Calculated properties

r²SCAN run on monoclinic Al7P6Sb in Cm finished: shortest center-to-vertex distance in the Sb coordination polyhedron = 2.585 Å, d_max from Sb to its first coordination shell = 2.622 Å
r²SCAN run on monoclinic Al8PAs3Sb4 in C2 finished: shortest center-to-vertex distance in the Sb coordination polyhedron = 2.649 Å, d_max from Sb to its first coordination shell = 2.675 Å
r²SCAN run on rhombohedral Sb2Te3 in R-3c, +1% uniaxial strain along [1-100] (remark: doubtful: the cells may differ in a second way, such as a distortion that only some of them made, so their differences needn't come from the stated change) finished: shortest center-to-vertex distance in the Sb coordination polyhedron = 2.917 Å